Calculated properties

| Compound | Case | Functional | Remark | Adsorption energy ΔE_ads (exothermic negative) [eV] | Change in adsorption energy relative to the clean surface (positive = weaker binding) [eV] |
|---|---|---|---|---|---|
| (CH3)2NNH2 adsorbed on Rh(111) precovered with 3.0 PF3 per nm² | 1.01 nm² cell | RPBE//rev-vdW-DF2 | the same calculation in rev-vdW-DF2 missed its lab check on clean surfaces | -0.41 | -0.05 |
| atomic F on F-precovered Ir(211) (12.8 F/nm²) | 1.09 nm² of surface per periodic cell | optB88-vdW//rev-vdW-DF2 | the same calculation in rev-vdW-DF2 missed its lab check on clean surfaces | -3.36 | 0.85 |